{"formula": "WMo₅", "sg": "C2/m, #12", "xc": "r2SCAN", "average of the 8 shortest interatomic distances from the W site [Å]": 2.733}